Q: What does r2SCAN give for BaCaGe (space group No. 62) (600 K)?
A: The lattice heat conductivity is 0.70 W m⁻¹ K⁻¹, the monoisotopic lattice thermal conductivity is 0.71 W m⁻¹ K⁻¹, the phonon thermal conductivity κph in grains of size 100 nm is 0.58 W m⁻¹ K⁻¹, the lattice component of thermal diffusivity is 0.57 mm²/s, the volumetric specific heat at constant volume is 1.23 MJ/(m³ K) and the anharmonic linewidth/frequency (heat-capacity-weighted, %) is 5.1.

Task: estimate the r2SCAN+rVV10 result for ordered HgSn0.5Si0.5As2 (space group No. 82) (600 K).
Answer: lattice contribution to the thermal conductivity parallel to a 0.44 W m⁻¹ K⁻¹, κL,b 0.44 W m⁻¹ K⁻¹ and κL along c 0.38 W m⁻¹ K⁻¹